GaScO3 in Cm, monoclinic, with the lattice vectors of GaAlO3 / DFT-PBEsol / hole mass (harmonic mean over directions): 1.855 m_e